First-principles data

ScInN2 (space group R-3m) | GGA-PBEsol | hole mass (harmonic mean over directions) 0.405 m_e | shear modulus (Hill average) 110.4 GPa | Young's modulus (Hill average) 278.8 GPa | elastic constant C11 385.9 GPa | elastic constant C12 114.0 GPa